| formula | symmetry | system | functional | remark | result | expt. |
|---|---|---|---|---|---|---|
| boron nitride (BN) | P-6m2 | +1% strain along the [11-20] axis, no transverse cell relaxation | DFT-LDA | - | wavenumber of the lowest-lying optical phonon at the Brillouin zone centre (negative if imaginary) 58.12 cm^-1 | - |
| Zr2TiNbN4 | Pmmm | - | LAK | doubtful: it includes the strain energy of another functional's geometry | formation energy -1.58 eV atom⁻¹ | - |
| WRe2S3Se3 | - | sheet, -2% biaxial strain in its plane | HSE06@PBE | doubtful | E_vac − E_CBM 4.06 eV | - |
| Sn4AlInAs2 | P-6m2 | - | SevenNet-0 (machine-learned potential) | - | elastic constant C44 19.38 GPa | - |
| ZrCoCe2O6 | Fm-3m | - | HSE | - | net magnetic moment μ 0.29 μB per atom | - |
| Pb2SSe | - | sheet | PBE0@PBE | doubtful | ionisation energy 4.90 eV | - |
| CsBiO2 | C2/c | - | GGA-PBE | - | volume 26.3 Å3/atom | - |
| Mo7CrN8 | P3m1 | +2.4% biaxial strain in the (0001) plane | SevenNet-l3i5 (machine-learned potential) | - | volume 10.3 Å3/atom | - |
| TaSbI | P3m1 | - | PBE+D3(BJ) | - | volume 25.7 Å3/atom | - |
| Ga2AlN3 | P3m1 | at 3 GPa | GGA-PBEsol | - | mh* (harmonic average over directions) 0.614 m_e | - |
| Co6NbW | P-6m2 | - | PET-OMat-S (machine-learned potential) | - | elastic constant C44 108.9 GPa | - |
| TiNbSe3Te | P3m1 | (0001) plane strained biaxially by -0.75% | rev-vdW-DF2 | - | calculated band gap Eg 0.00 eV | - |
| Ni4GeSi3 | R3 | (0001) plane strained biaxially by +1.2% | GGA-PBEsol | - | N(E) within ~0.2 eV of EF 0.356 states/eV per atom; strain energy Es 2.548 meV per atom; mean in-plane stress (negative in compression) 2.945 GPa | - |
| Ga3In3Sc2O12 | R3 | - | GGA-PBEsol | - | volume 11.3 Å3/atom | - |
| Hf4PbSrBa2O12 | I4/mmm | -1.6% uniaxial deformation along [100] | r²SCAN | - | calculated minimum direct energy gap 4.290 eV | - |
| BaPbZr2O6 | P4mm | - | r2SCAN0 | - | calculated minimum direct energy gap 5.851 eV | - |
| Si6C5Ge | P3m1 | - | DFT-LDA | doubtful: it includes the strain energy of another functional's geometry | formation energy -0.04 eV atom⁻¹ | - |
| CrNb3N4 | Imm2 | P = 6 GPa | optB88-vdW | - | DOS at the Fermi level 0.351 states/eV per atom | - |
| ZnPbSSe | P4/mmm | - | r²SCAN | - | volume 23.1 Å3/atom | - |
| WS2 | P63/mmc | +1.5% uniaxial strain along [1-100], other dimensions held | HSE06@PBE | - | calculated band gap Eg 1.34 eV | unstrained WS2 (P63/mmc): band gap = 1.35 eV (indirect) |
| GaBAsSb | Pmm2 | +1.5% uniaxial strain along [100] | AM05 | - | calculated band gap Eg 0.00 eV | - |
| NiCoSi4 | R-3m | +1.5% uniaxial deformation along [0001] | GFN1-xTB (tight binding) | - | volume 14.3 Å3/atom | - |
| silver metagermanate (Ag2GeO3) | Pmmn | - | GGA-PBEsol | - | formation energy -0.79 eV atom⁻¹ | - |
| Sn5S3Se7 | Cm | sheared by +2.4% between the [010] and [100] axes | PBE+D3(BJ) | - | calculated minimum direct energy gap 0.777 eV | - |